Mg4NiMn3O8 (C222), (011) surface by r2SCAN => surface energy γ 0.93 J m⁻²
tetragonal V3Al2GaO12 (#82), (110) face by r2SCAN (remark: may be polar) => surface energy γ 0.91 J m⁻²